Computed values

crystal, symmetry, functional, remark, mixing enthalpy with respect to Cmmm Ba3Zr2SnO9 and Cmmm Sr3Zr2SnO9 [meV per atom]
orthorhombic Ba2SrZr2SnO9, "Cmmm, no. 65", PBEsol, doubtful: the cell and its end members may not have kept one structure, 0.977
orthorhombic BaSr2Zr2SnO9, "Cmmm, no. 65", PW91, doubtful: it includes the strain energy of another functional's geometry, 0.930